Relaxed structures from a DFT study of W on Au's site at the 1/2⟨110⟩ edge dislocation in Au (Fm-3m)

They can include metastable forms and reference structures, such as a clean host or a free molecule. Learned potentials proposed many of the starting structures, and made any amorphous part.

The defect in the dipole's cell (Au743W), relaxed in PBEsol with the first 506 atoms held:
744
Lattice="45.2454 0 0 0.075 28.1256 2.5003 0 0 10.0012" pbc="T T T"
Au 8.725 1.284 0.74
Au 23.876 1.319 0.722
Au 11.742 1.388 0.701
Au 14.77 1.437 0.68
Au 17.816 1.442 0.676
Au 20.855 1.407 0.688
Au 36.059 7.801 0.727
Au 38.954 7.782 0.73
Au 41.85 7.791 0.73
Au 44.748 7.834 0.726
Au 2.397 7.917 0.72
Au 30.279 7.947 0.721
Au 33.164 7.853 0.723
Au 5.265 8.04 0.729
Au 27.429 8.082 0.746
Au 2.692 1.002 0.824
Au 5.706 1.143 0.784
Au 26.898 1.184 0.766
Au 8.085 8.195 0.786
Au 24.631 8.24 0.828
Au 41.935 0.827 0.868
Au 44.934 0.892 0.854
Au 10.857 8.327 0.906
Au 21.872 8.342 0.965
Au 19.122 8.338 1.106
Au 13.607 8.359 1.054
Au 16.362 8.323 1.15
Au 13.216 3.692 1.431
Au 16.287 3.703 1.404
Au 19.368 3.695 1.414
Au 7.133 3.493 1.539
Au 25.469 3.533 1.517
Au 10.166 3.622 1.484
Au 22.427 3.647 1.46
Au 37.453 3.122 1.637
Au 40.42 3.116 1.639
Au 1.121 3.234 1.616
Au 34.482 3.171 1.627
Au 43.388 3.154 1.634
Au 31.498 3.261 1.604
Au 4.117 3.352 1.584
Au 28.494 3.389 1.567
Au 40.397 10.148 1.553
Au 0.866 10.234 1.57
Au 43.256 10.17 1.56
Au 3.706 10.35 1.588
Au 6.524 10.511 1.628
Au 26.188 10.561 1.65
Au 0.771 17.392 1.59
Au 9.333 10.673 1.691
Au 23.378 10.706 1.72
Au 3.58 17.543 1.659
Au 6.395 17.71 1.705
Au 9.23 17.838 1.727
Au 12.082 17.915 1.736
Au 14.941 17.947 1.742
Au 17.8 17.95 1.741
Au 20.657 17.926 1.733
Au 12.148 10.764 1.77
Au 14.959 10.774 1.836
Au 17.758 10.766 1.849
Au 20.563 10.766 1.799
Au 14.734 5.961 2.128
Au 17.836 5.956 2.11
Au 11.62 5.932 2.216
Au 20.948 5.943 2.174
Au 27.104 5.74 2.337
Au 8.536 5.837 2.303
Au 24.056 5.868 2.272
Au 38.944 5.437 2.425
Au 33.065 5.519 2.405
Au 36.009 5.46 2.419
Au 41.877 5.451 2.424
Au 44.818 5.5 2.414
Au 2.53 5.586 2.391
Au 30.101 5.614 2.378
Au 5.511 5.705 2.356
Au 44.653 12.575 2.41
Au 2.242 12.672 2.435
Au 22.379 27.209 2.439
Au 13.37 27.258 2.431
Au 16.373 27.289 2.425
Au 19.377 27.273 2.427
Au 5.064 12.825 2.466
Au 7.881 12.995 2.504
Au 10.707 13.117 2.546
Au 2.024 19.863 2.49
Au 4.35 26.916 2.527
Au 7.366 27.061 2.485
Au 10.372 27.181 2.451
Au 22.01 13.134 2.558
Au 13.537 13.169 2.586
Au 16.361 13.175 2.608
Au 19.182 13.169 2.596
Au 4.832 20.02 2.564
Au 7.691 20.152 2.58
Au 10.581 20.245 2.574
Au 13.479 20.298 2.568
Au 16.376 20.317 2.565
Au 19.271 20.307 2.564
Au 43.558 26.692 2.604
Au 1.331 26.782 2.569
Au 10.233 1.343 3.22
Au 25.387 1.255 3.243
Au 13.253 1.419 3.188
Au 16.292 1.444 3.176
Au 19.338 1.43 3.18
Au 22.366 1.37 3.203
Au 34.611 7.822 3.225
Au 37.507 7.788 3.229
Au 40.402 7.783 3.231
Au 43.299 7.808 3.229
Au 0.952 7.87 3.223
Au 31.719 7.895 3.221
Au 3.836 7.973 3.221
Au 28.848 8.009 3.228
Au 6.682 8.115 3.25
Au 1.189 0.941 3.341
Au 4.198 1.07 3.305
Au 7.216 1.216 3.263
Au 26.023 8.162 3.279
Au 9.475 8.27 3.34
Au 0.808 15.003 3.265
Au 3.63 15.142 3.306
Au 6.448 15.313 3.343
Au 40.434 0.812 3.369
Au 43.435 0.854 3.363
Au 23.248 8.304 3.393
Au 9.273 15.454 3.371
Au 12.109 15.536 3.394
Au 20.619 15.545 3.396
Au 14.947 15.566 3.411
Au 17.783 15.567 3.412
Au 6.047 22.423 3.434
Au 9.021 22.534 3.402
Au 11.973 22.612 3.381
Au 20.78 22.63 3.375
Au 14.911 22.654 3.371
Au 17.844 22.66 3.369
Au 12.233 8.358 3.48
Au 20.498 8.352 3.541
Au 3.036 22.29 3.481
Au 14.983 8.34 3.616
Au 17.743 8.322 3.647
Au 45.214 22.181 3.556
Au 14.748 3.701 3.913
Au 17.829 3.701 3.905
Au 20.9 3.68 3.934
Au 26.984 3.461 4.044
Au 8.648 3.562 4.013
Au 23.95 3.597 3.988
Au 11.689 3.666 3.956
Au 35.969 3.141 4.133
Au 38.937 3.113 4.139
Au 41.903 3.13 4.138
Au 32.992 3.211 4.118
Au 44.876 3.189 4.128
Au 2.616 3.289 4.102
Au 29.999 3.321 4.088
Au 5.622 3.421 4.063
Au 41.827 10.155 4.056
Au 44.685 10.196 4.064
Au 2.288 10.285 4.078
Au 5.117 10.426 4.105
Au 2.176 17.46 4.127
Au 7.929 10.596 4.157
Au 24.784 10.642 4.183
Au 10.74 10.73 4.23
Au 4.986 17.629 4.186
Au 7.81 17.78 4.218
Au 10.655 17.883 4.233
Au 13.511 17.936 4.24
Au 19.228 17.942 4.238
Au 16.371 17.952 4.243
Au 4.433 24.638 4.248
Au 7.445 24.777 4.207
Au 10.434 24.886 4.177
Au 22.317 24.912 4.167
Au 13.409 24.956 4.161
Au 16.376 24.985 4.156
Au 19.343 24.97 4.157
Au 21.971 10.748 4.261
Au 13.555 10.776 4.307
Au 19.159 10.769 4.331
Au 1.404 24.503 4.301
Au 16.359 10.767 4.351
Au 16.286 5.958 4.608
Au 19.389 5.955 4.633
Au 22.508 5.913 4.725
Au 13.179 5.955 4.667
Au 7.017 5.772 4.833
Au 25.588 5.808 4.809
Au 10.07 5.893 4.764
Au 37.477 5.444 4.924
Au 40.41 5.44 4.926
Au 1.049 5.539 4.904
Au 34.539 5.485 4.914
Au 43.346 5.471 4.921
Au 4.016 5.642 4.875
Au 31.586 5.562 4.893
Au 28.608 5.674 4.86
Au 43.234 12.549 4.899
Au 0.826 12.616 4.923
Au 0.639 19.795 4.93
Au 11.871 27.226 4.939
Au 20.878 27.247 4.931
Au 14.871 27.28 4.927
Au 17.875 27.287 4.926
Au 3.654 12.743 4.95
Au 6.472 12.912 4.985
Au 9.293 13.065 5.025
Au 23.424 13.094 5.036
Au 3.421 19.942 5.036
Au 2.84 26.845 5.049
Au 5.859 26.99 5.006
Au 8.871 27.126 4.967
Au 23.88 27.16 4.952
Au 12.122 13.151 5.067
Au 14.95 13.175 5.101
Au 17.771 13.173 5.106
Au 20.595 13.158 5.079
Au 6.256 20.09 5.077
Au 9.134 20.204 5.078
Au 12.03 20.277 5.071
Au 14.928 20.312 5.066
Au 17.823 20.316 5.064
Au 20.719 20.291 5.065
Au 45.068 26.729 5.089
Au 8.725 1.284 5.741
Au 23.876 1.319 5.722
Au 11.742 1.388 5.702
Au 14.77 1.437 5.68
Au 17.816 1.442 5.676
Au 20.855 1.407 5.689
Au 36.059 7.801 5.728
Au 38.954 7.782 5.73
Au 41.85 7.791 5.731
Au 44.748 7.834 5.727
Au 2.397 7.917 5.721
Au 30.279 7.947 5.722
Au 33.164 7.853 5.723
Au 5.265 8.04 5.729
Au 27.429 8.082 5.746
Au 44.638 14.96 5.743
Au 2.692 1.002 5.825
Au 5.706 1.143 5.785
Au 26.898 1.184 5.767
Au 8.085 8.195 5.787
Au 24.631 8.24 5.829
Au 2.22 15.065 5.786
Au 5.039 15.228 5.826
Au 41.935 0.827 5.868
Au 44.934 0.892 5.855
Au 10.857 8.327 5.907
Au 7.859 15.39 5.858
Au 10.69 15.503 5.884
Au 22.037 15.52 5.884
Au 13.528 15.556 5.904
Au 16.365 15.569 5.914
Au 19.2 15.56 5.907
Au 7.538 22.482 5.917
Au 10.499 22.578 5.89
Au 13.443 22.638 5.875
Au 19.311 22.649 5.871
Au 22.252 22.601 5.881
Au 16.378 22.661 5.87
Au 21.872 8.342 5.966
Au 1.511 22.229 6.014
Au 4.548 22.358 5.955
Au 19.122 8.338 6.106
Au 13.607 8.359 6.054
Au 16.362 8.323 6.15
Au 13.216 3.692 6.431
Au 16.287 3.703 6.404
Au 19.368 3.695 6.415
Au 7.133 3.493 6.54
Au 25.469 3.533 6.517
Au 10.166 3.622 6.485
Au 22.427 3.648 6.46
Au 37.453 3.122 6.637
Au 40.42 3.116 6.64
Au 1.121 3.234 6.617
Au 34.482 3.171 6.628
Au 43.388 3.154 6.635
Au 31.498 3.261 6.605
Au 4.117 3.352 6.585
Au 28.494 3.389 6.568
Au 40.397 10.148 6.554
Au 0.866 10.234 6.57
Au 43.256 10.17 6.56
Au 3.706 10.35 6.589
Au 6.524 10.511 6.628
Au 26.188 10.561 6.65
Au 0.771 17.392 6.591
Au 9.333 10.673 6.692
Au 23.378 10.706 6.721
Au 3.58 17.543 6.66
Au 6.395 17.71 6.705
Au 9.23 17.838 6.727
Au 12.082 17.915 6.737
Au 14.941 17.947 6.742
Au 17.8 17.95 6.742
Au 20.657 17.926 6.733
Au 5.942 24.71 6.727
Au 8.942 24.836 6.69
Au 11.923 24.926 6.667
Au 20.829 24.947 6.661
Au 14.893 24.976 6.658
Au 17.859 24.983 6.656
Au 12.148 10.764 6.77
Au 14.959 10.774 6.837
Au 17.758 10.766 6.85
Au 20.563 10.766 6.8
Au 45.129 24.45 6.829
Au 2.92 24.567 6.774
Au 14.734 5.961 7.129
Au 17.836 5.956 7.11
Au 11.62 5.933 7.217
Au 20.948 5.943 7.175
Au 27.104 5.74 7.338
Au 8.536 5.837 7.304
Au 24.056 5.868 7.272
Au 38.944 5.437 7.426
Au 33.065 5.519 7.405
Au 36.009 5.46 7.42
Au 41.877 5.451 7.425
Au 44.818 5.5 7.414
Au 2.53 5.586 7.392
Au 30.101 5.614 7.378
Au 5.511 5.705 7.356
Au 44.653 12.575 7.411
Au 2.242 12.672 7.436
Au 22.379 27.209 7.44
Au 13.37 27.258 7.432
Au 16.373 27.289 7.426
Au 19.377 27.273 7.427
Au 5.064 12.825 7.467
Au 7.881 12.995 7.505
Au 10.707 13.117 7.547
Au 2.024 19.863 7.491
Au 4.35 26.916 7.527
Au 7.366 27.061 7.486
Au 10.372 27.181 7.452
Au 22.01 13.134 7.559
Au 13.537 13.169 7.587
Au 16.361 13.175 7.608
Au 19.182 13.169 7.597
Au 4.832 20.02 7.564
Au 7.691 20.152 7.581
Au 10.581 20.245 7.575
Au 13.479 20.298 7.568
Au 16.376 20.317 7.565
Au 19.271 20.307 7.565
Au 43.558 26.692 7.604
Au 1.331 26.782 7.57
Au 10.233 1.343 8.22
Au 25.387 1.255 8.244
Au 13.253 1.419 8.188
Au 16.292 1.444 8.177
Au 19.338 1.43 8.18
Au 22.366 1.37 8.203
Au 34.611 7.822 8.226
Au 37.507 7.788 8.23
Au 40.402 7.783 8.231
Au 43.299 7.808 8.229
Au 0.952 7.87 8.224
Au 31.719 7.895 8.221
Au 3.836 7.973 8.222
Au 28.848 8.009 8.229
Au 1.189 0.941 8.341
Au 4.198 1.07 8.306
Au 7.216 1.216 8.263
Au 6.682 8.115 8.25
Au 26.023 8.162 8.279
Au 9.475 8.27 8.34
Au 0.808 15.003 8.265
Au 3.63 15.142 8.307
Au 6.448 15.313 8.344
Au 40.434 0.812 8.37
Au 43.435 0.854 8.364
Au 23.248 8.304 8.393
Au 9.273 15.454 8.372
Au 12.109 15.536 8.395
Au 20.619 15.545 8.397
Au 14.947 15.566 8.411
Au 17.783 15.567 8.413
Au 6.047 22.423 8.435
Au 9.021 22.534 8.402
Au 11.973 22.612 8.381
Au 20.78 22.63 8.375
Au 14.911 22.654 8.372
Au 17.844 22.66 8.37
Au 12.233 8.358 8.481
Au 20.498 8.352 8.541
Au 3.036 22.29 8.481
Au 14.983 8.34 8.616
Au 17.743 8.322 8.647
Au 45.214 22.181 8.557
Au 14.749 3.701 8.913
Au 17.829 3.701 8.905
Au 20.9 3.68 8.934
Au 26.984 3.461 9.044
Au 8.648 3.562 9.013
Au 23.95 3.597 8.989
Au 11.689 3.666 8.957
Au 35.969 3.141 9.134
Au 38.937 3.113 9.139
Au 41.903 3.13 9.139
Au 32.992 3.211 9.118
Au 44.876 3.189 9.128
Au 2.616 3.289 9.102
Au 29.999 3.321 9.088
Au 5.622 3.421 9.064
Au 41.827 10.155 9.056
Au 44.685 10.196 9.065
Au 2.288 10.285 9.078
Au 5.117 10.426 9.106
Au 2.176 17.46 9.128
Au 7.928 10.596 9.157
Au 24.784 10.642 9.183
Au 10.74 10.73 9.23
Au 4.986 17.629 9.186
Au 7.81 17.78 9.219
Au 10.655 17.883 9.233
Au 13.511 17.936 9.24
Au 19.228 17.942 9.238
Au 16.371 17.952 9.243
Au 4.433 24.638 9.249
Au 7.445 24.777 9.207
Au 10.434 24.886 9.177
Au 22.317 24.912 9.168
Au 13.409 24.956 9.161
Au 16.376 24.985 9.156
Au 19.343 24.97 9.158
Au 21.971 10.748 9.261
Au 13.555 10.776 9.308
Au 19.159 10.769 9.332
Au 1.404 24.503 9.301
Au 16.359 10.767 9.352
Au 16.286 5.958 9.609
Au 19.389 5.955 9.633
Au 22.508 5.913 9.726
Au 13.179 5.955 9.667
Au 7.017 5.772 9.833
Au 25.588 5.808 9.81
Au 10.07 5.893 9.765
Au 37.477 5.444 9.924
Au 40.41 5.44 9.926
Au 1.049 5.539 9.905
Au 34.539 5.485 9.914
Au 43.346 5.471 9.921
Au 4.016 5.642 9.875
Au 31.586 5.562 9.893
Au 28.608 5.674 9.86
Au 43.234 12.549 9.9
Au 0.826 12.616 9.923
Au 0.639 19.795 9.93
Au 11.871 27.226 9.94
Au 20.878 27.247 9.932
Au 14.871 27.28 9.928
Au 17.875 27.287 9.926
Au 3.654 12.743 9.951
Au 6.472 12.912 9.985
Au 9.293 13.065 10.026
Au 23.424 13.094 10.037
Au 3.421 19.942 10.036
Au 2.84 26.845 10.049
Au 5.859 26.99 10.006
Au 8.871 27.126 9.967
Au 23.88 27.16 9.953
Au 12.122 13.151 10.068
Au 14.95 13.175 10.101
Au 17.771 13.173 10.107
Au 20.595 13.158 10.08
Au 6.256 20.09 10.078
Au 9.134 20.204 10.079
Au 12.03 20.277 10.071
Au 14.928 20.312 10.066
Au 17.823 20.316 10.065
Au 20.719 20.291 10.066
Au 45.068 26.729 10.089
Au 44.638 14.96 10.743
Au 2.22 15.065 10.787
Au 5.039 15.228 10.826
Au 7.859 15.39 10.859
Au 10.69 15.503 10.884
Au 22.037 15.52 10.884
Au 13.528 15.556 10.905
Au 16.365 15.569 10.915
Au 19.2 15.56 10.907
Au 7.538 22.482 10.917
Au 10.499 22.578 10.89
Au 13.443 22.638 10.875
Au 19.311 22.649 10.872
Au 22.252 22.601 10.882
Au 16.378 22.661 10.87
Au 1.511 22.229 11.014
Au 4.548 22.358 10.956
Au 5.941 24.71 11.727
Au 8.942 24.836 11.691
Au 11.923 24.926 11.668
Au 20.829 24.947 11.661
Au 14.893 24.976 11.658
Au 17.859 24.983 11.656
Au 45.129 24.45 11.829
Au 2.92 24.567 11.774
Au 32.929 0.913 0.843
Au 29.921 1.036 0.807
Au 35.924 0.834 0.864
Au 38.924 0.804 0.867
Au 34.68 10.189 1.561
Au 37.537 10.152 1.554
Au 31.833 10.268 1.575
Au 29.004 10.397 1.603
Au 32.005 17.503 1.601
Au 29.177 17.596 1.661
Au 26.355 17.748 1.701
Au 23.513 17.861 1.721
Au 36.236 19.759 2.249
Au 39.015 19.774 2.163
Au 41.769 19.75 2.219
Au 36.14 12.545 2.392
Au 38.979 12.525 2.382
Au 41.815 12.534 2.39
Au 33.306 12.606 2.415
Au 30.479 12.724 2.441
W 33.521 19.743 2.389
Au 44.514 19.75 2.359
Au 27.657 12.874 2.477
Au 24.838 13.035 2.515
Au 30.773 19.931 2.493
Au 28.394 26.964 2.511
Au 25.382 27.1 2.469
Au 27.924 20.058 2.553
Au 25.055 20.179 2.571
Au 22.163 20.263 2.566
Au 37.454 26.645 2.612
Au 34.442 26.698 2.593
Au 40.519 26.657 2.62
Au 31.427 26.81 2.553
Au 37.581 14.914 3.194
Au 40.4 14.918 3.196
Au 43.224 14.934 3.222
Au 34.751 14.956 3.226
Au 31.426 0.973 3.324
Au 28.407 1.113 3.288
Au 31.927 15.057 3.265
Au 29.102 15.184 3.307
Au 26.284 15.354 3.346
Au 37.426 0.815 3.366
Au 34.427 0.874 3.354
Au 23.456 15.48 3.371
Au 26.69 22.456 3.413
Au 23.728 22.56 3.39
Au 32.756 22.143 3.501
Au 29.681 22.336 3.46
Au 35.848 22.154 3.618
Au 38.983 22.141 3.699
Au 42.096 22.142 3.662
Au 36.223 17.298 4.007
Au 39.008 17.327 3.954
Au 41.803 17.319 3.982
Au 33.397 17.407 4.034
Au 38.968 10.146 4.053
Au 33.255 10.22 4.067
Au 36.108 10.165 4.058
Au 30.416 10.325 4.086
Au 27.594 10.474 4.123
Au 44.612 17.346 4.052
Au 30.555 17.488 4.138
Au 27.757 17.673 4.185
Au 24.931 17.81 4.213
Au 22.084 17.899 4.228
Au 28.306 24.683 4.231
Au 25.302 24.811 4.193
Au 34.362 24.417 4.341
Au 31.349 24.527 4.274
Au 37.422 24.384 4.375
Au 40.531 24.397 4.392
Au 43.605 24.416 4.358
Au 37.632 19.763 4.682
Au 40.387 19.769 4.675
Au 43.135 19.738 4.784
Au 34.882 19.763 4.775
Au 37.56 12.531 4.887
Au 40.396 12.528 4.886
Au 34.722 12.568 4.903
Au 31.892 12.654 4.927
Au 32.155 19.817 4.907
Au 29.066 12.787 4.96
Au 26.249 12.96 4.997
Au 29.349 19.981 5.023
Au 29.912 26.887 5.027
Au 26.889 27.031 4.991
Au 26.502 20.123 5.069
Au 23.616 20.226 5.068
Au 38.985 26.646 5.113
Au 35.946 26.669 5.109
Au 42.041 26.668 5.114
Au 32.933 26.752 5.074
Au 36.164 14.926 5.715
Au 38.987 14.922 5.693
Au 41.81 14.923 5.707
Au 33.338 15 5.739
Au 32.926 0.914 5.847
Au 29.917 1.041 5.807
Au 30.515 15.101 5.791
Au 27.698 15.275 5.829
Au 35.924 0.838 5.865
Au 38.928 0.809 5.87
Au 24.872 15.424 5.859
Au 28.182 22.393 5.93
Au 25.205 22.511 5.902
Au 31.231 22.253 5.968
Au 34.357 22.172 6.124
Au 43.653 22.153 6.112
Au 37.424 22.14 6.186
Au 40.532 22.142 6.185
Au 34.794 17.349 6.511
Au 37.604 17.33 6.474
Au 40.399 17.327 6.46
Au 43.203 17.325 6.515
Au 34.68 10.186 6.562
Au 37.538 10.151 6.556
Au 31.833 10.264 6.575
Au 29.002 10.393 6.604
Au 31.977 17.433 6.583
Au 29.168 17.591 6.665
Au 26.349 17.746 6.702
Au 23.511 17.861 6.723
Au 29.825 24.603 6.738
Au 26.801 24.748 6.711
Au 23.807 24.867 6.679
Au 32.86 24.476 6.806
Au 35.916 24.409 6.884
Au 38.984 24.397 6.891
Au 42.068 24.402 6.878
Au 41.759 19.749 7.219
Au 36.247 19.75 7.243
Au 38.998 19.779 7.16
Au 36.141 12.543 7.395
Au 38.977 12.531 7.384
Au 41.815 12.535 7.391
Au 33.306 12.599 7.415
Au 30.477 12.712 7.445
Au 33.509 19.772 7.383
Au 44.506 19.751 7.36
Au 27.659 12.876 7.479
Au 24.839 13.035 7.516
Au 30.748 19.903 7.492
Au 31.42 26.82 7.547
Au 28.404 26.955 7.505
Au 25.384 27.1 7.471
Au 27.93 20.056 7.555
Au 25.058 20.178 7.569
Au 22.168 20.263 7.568
Au 34.437 26.711 7.594
Au 37.471 26.662 7.618
Au 40.518 26.657 7.616
Au 34.751 14.949 8.224
Au 37.577 14.926 8.201
Au 40.398 14.921 8.196
Au 43.223 14.935 8.224
Au 31.427 0.971 8.328
Au 28.408 1.112 8.289
Au 31.922 15.037 8.266
Au 29.106 15.192 8.314
Au 26.287 15.356 8.345
Au 37.423 0.812 8.37
Au 34.426 0.869 8.357
Au 23.457 15.479 8.373
Au 29.681 22.327 8.433
Au 26.692 22.456 8.416
Au 23.726 22.559 8.39
Au 32.713 22.21 8.501
Au 35.882 22.133 8.687
Au 38.997 22.144 8.693
Au 42.092 22.142 8.654
Au 36.195 17.325 8.989
Au 39 17.331 8.957
Au 41.798 17.322 8.981
Au 33.381 17.355 9.035
Au 38.969 10.146 9.052
Au 33.254 10.218 9.07
Au 36.107 10.165 9.059
Au 30.416 10.326 9.089
Au 27.594 10.476 9.124
Au 44.61 17.347 9.052
Au 30.579 17.514 9.131
Au 27.764 17.673 9.185
Au 24.934 17.809 9.215
Au 22.085 17.899 9.228
Au 28.309 24.68 9.224
Au 25.302 24.811 9.193
Au 34.368 24.41 9.341
Au 31.325 24.553 9.268
Au 37.45 24.397 9.39
Au 40.533 24.4 9.394
Au 43.603 24.416 9.355
Au 37.621 19.765 9.696
Au 40.379 19.771 9.67
Au 43.131 19.739 9.787
Au 37.56 12.53 9.887
Au 40.395 12.531 9.885
Au 34.722 12.571 9.904
Au 31.89 12.659 9.931
Au 34.862 19.717 9.851
Au 29.069 12.797 9.963
Au 26.25 12.961 9.997
Au 32.141 19.859 9.98
Au 29.341 19.988 10.037
Au 29.907 26.892 10.03
Au 26.891 27.031 9.987
Au 26.497 20.122 10.064
Au 23.616 20.225 10.071
Au 32.932 26.747 10.077
Au 35.943 26.668 10.105
Au 38.994 26.654 10.123
Au 42.043 26.668 10.114
Au 36.16 14.939 10.712
Au 38.985 14.924 10.693
Au 41.808 14.925 10.707
Au 33.337 15 10.75
Au 30.525 15.139 10.796
Au 27.7 15.277 10.829
Au 24.874 15.425 10.86
Au 28.179 22.399 10.933
Au 25.204 22.511 10.901
Au 31.158 22.299 10.962
Au 34.206 22.095 11.081
Au 43.654 22.153 11.11
Au 37.467 22.142 11.184
Au 40.549 22.141 11.193
Au 37.598 17.332 11.468
Au 40.398 17.328 11.462
Au 43.202 17.325 11.513
Au 34.792 17.37 11.535
Au 26.799 24.752 11.708
Au 23.807 24.867 11.68
Au 35.879 24.373 11.839
Au 32.852 24.461 11.811
Au 29.807 24.625 11.758
Au 38.991 24.399 11.901
Au 42.074 24.403 11.881
